Calculated properties

r2SCAN run on reduced-density amorphous InGaZnO4 (ρ = 5.24 g cm⁻³), Zn atom (bonded to 5 O; to 4 O without the defect; 3.89 Å from the defect) at interstitial H (charge -1; as a hydroxyl; nearest metals In at 2.6 Å, Zn at 2.6 Å, Ga at 3.0 Å, Ga at 3.0 Å and Ga at 3.1 Å) (remark: such values missed their lab check; a learned potential made the glass; metals trap two of the electrons, and in HSE06 such forms are almost never as stable as charge +1; the sign means little, as η is near 1) finished: ⁶⁷Zn NMR quadrupolar coupling parameter C_Q = -22.0 MHz, quadrupole asymmetry parameter η = 0.93
r2SCAN run on amorphous mixed oxide of indium, gallium and zinc in the atomic proportions 1:2:1, In atom (bonded to 6 O; 3.45 Å from the defect) at an O vacancy holding two H (charge 0; as two H on metals; the missing O was bonded to 3 In; nearest metals In at 2.1 Å, In at 2.1 Å, In at 2.1 Å, Ga at 3.2 Å and Zn at 3.7 Å) (remark: not checked against measurements; a learned potential made the glass; with the core hole its sign may differ) finished: In 1s binding energy shift without final-state effects, relative to the In average in the defect-free film = -0.11 eV, defect-induced initial-state shift in the In 1s binding energy of the same atom = 0.20 eV
r2SCAN run on tetragonal (P42/nmc) ZrO2 with Ge on 6.25% of the cation sites and uncompensated vacancies on 3.12% of the O sites, stress-free, one quasi-random Zr30Ge2O62 cell (remark: the same calculation in r2SCAN+rVV10 missed its lab check) finished: energy relative to the polar orthorhombic Pca2_1 phase = -8.8 meV per formula unit
ωB97X-D3(BJ) run on gas-phase oxidative-addition intermediate (reactants Pt(CH3)2 + Si2H6, product Pt(SiH3)2(CH3)2), singlet, with both the old and the new bonds finished: entropy difference ΔS vs. free reactants (298 K, 1 bar) = -171.0 J/(mol K), Pt–H bond length for the shorter additional bond between the two reactants = 1.77 Å, Pt–H Mayer bond order (shorter extra bond linking the reactants) = 0.32, Pt–H bond length for the longer additional bond between the two reactants = 1.78 Å, MBO(Pt–H) for the longer additional inter-reactant bond = 0.32, overall charge on the first reactant's atoms by Hirshfeld (stockholder) partitioning = -0.04 e
r2SCAN-D4//PBE0-D3(BJ) run on gas-phase reaction VF4 + H2O → VF3(OH) + HF (remark: not checked against measurements; the saddle lies below the separated products; the barrier from the reactants' complex may be much higher) finished: enthalpy of activation, ΔH‡, at T = 298 K for a single step, with separated reactants as the zero of enthalpy = 7.7 kJ/mol
r2SCAN+rVV10//rev-vdW-DF2 run on CH2C(CH)CH2 adsorbed on Ru(10-15) (remark: the same calculation in rev-vdW-DF2 missed its lab check) finished: formation energy referenced to gas-phase CH4 and H2 = 2.43 eV
r2SCAN+rVV10//rev-vdW-DF2 run on the reaction HCOOH* → COOH* + H* on Rh(111) precovered with 9.9 CO per nm², 1.01 nm² cell (remark: the same calculation in rev-vdW-DF2 missed its lab check on clean surfaces' barriers; the slab's lower magnetic state isn't used) finished: activation barrier relative to the adsorbed reactant = 1.20 eV, Ea of the reverse step, with the products adsorbed apart as the reference = 0.93 eV, energy of the activated complex relative to the reactant in the gas phase = 0.02 eV
r2SCAN with HSE06 band edges run on monoclinic HfO2 (P2_1/c, No. 14), interstitial Co, in the growth that favours it most, with chemical potentials relative to the elements of 0 eV for Co (remark: a lower state may be missing; not checked against measurements) finished: energy of formation for net charge +2 with the electron chemical potential at the VBM = -3.45 eV, energy of formation for net charge +1 with the electron chemical potential at the VBM = -0.46 eV, energy of formation for net charge 0 with the electron chemical potential at the VBM = 3.73 eV, energy of formation for net charge -1 with the electron chemical potential at the VBM = 8.32 eV, energy of defect formation with the Fermi level at the gap centre = 2.23 eV
r2SCAN+rVV10//rev-vdW-DF2 run on an adlayer of NO on Mo(321), 1.11 nm² cell finished: ΔE_ads per adsorbate (mean, 5.4 nm^-2, negative = exothermic) = -3.86 eV, ΔE_ads per adsorbate (mean, 9.0 nm^-2, negative = exothermic) = -3.63 eV, ΔE_ads per adsorbate (mean, 10.8 nm^-2, negative = exothermic) = -3.61 eV, ΔE_ads per adsorbate (mean, 16.2 nm^-2, negative = exothermic) = -2.71 eV
RPBE on rescaled r2SCAN geometries run on Ti2AlC (P6_3/mmc, No. 194), V_Al–B complex, B next to 4 Al and 4 Ti, including the vacancy's formation, B taken from α-rhombohedral B, removed Al referred to the pure element (remark: not checked against measurements) finished: solution energy E_sol excluding zero-point energy = 2.35 eV
ωB97X-D3(BJ) run on the gas-phase addition MoO2I2 + Si2H6 → Mo(SiH3O)2I2 finished: q_Hirshfeld(Mo) in the first reactant = 0.75 e, Si–Si distance of the second reactant's reacting bond = 2.33 Å, MBO of the reacting Si–Si bond in reactant 2 = 0.95, reaction-site Si charge in the second reactant from Hirshfeld population analysis = 0.2 e
r2SCAN+rVV10 with HSE06 band edges run on Ge4Se3S (P-1, No. 2), interstitial B, an ordered alloy (remark: a lower state may be missing) finished: lower end of the stable charge-state range = -3 e
r2SCAN + T-matrix and Boltzmann transport run on cubic BAs (F-43m, No. 216), interstitial Na, charge +1, no free-carrier scattering, 1e20 defects/cm³ (remark: this method missed its lab check on dopants that give free carriers) finished: suppression of the phonon thermal conductivity at room temperature = 88 %, excess thermal resistivity at room temperature = 5.0 m K/kW
rev-vdW-DF2//r2SCAN+rVV10 run on bare (110) face of tungsten, reaction HfCp(NMe2)3 → C11H22HfN3* + H* (by C-H scission; HfCp(NMe2)3 = (cyclopentadienyl)tris(dimethylamido)hafnium) at a full inhibitor layer of hexafluoroacetylacetone (enol) (bound by Hhfac → C5HO2F6* + ½ H2; 2.0 per nm²), 1.48 nm² cell (remark: not checked against measurements; a product has no bond to the surface, and might desorb) finished: reaction energy to the adsorbed products, relative to the separated reactants = -1.33 eV
PBEsol + Boltzmann transport with a constant relaxation time run on Lu2Ni12As7 (P-6, No. 174), r2SCAN structure (remark: the same calculation in r2SCAN missed its lab check on Hall coefficients for a constant mean free path; so anisotropic that a polycrystal's value can lie far from the mean) finished: low-field ordinary Hall constant at 295 K for a field applied along the a direction (positive if hole-like) = 4.05 ×10⁻¹⁰ m³/C, 295 K low-field ordinary Hall coefficient (B along c, electrons negative, holes positive) = 13.6 ×10⁻¹⁰ m³/C, low-field ordinary Hall constant at 295 K, averaged over field directions (positive if hole-like) = 7.24 ×10⁻¹⁰ m³/C
r2SCAN+rVV10 with HSE06 band edges run on 2H-WS2 (P63/mmc), Al on W's site (remark: a lower state may be missing; the carriers may be the host's own; this method missed its lab check on levels) finished: zero-phonon line energy E_ZPL for capture of an electron by the defect with charge 0 = 1.21 eV, structural relaxation energy after a defect of charge 0 captures an electron = 0.06 eV, emission FWHM at room temperature for electron capture in charge state 0 = 0.13 eV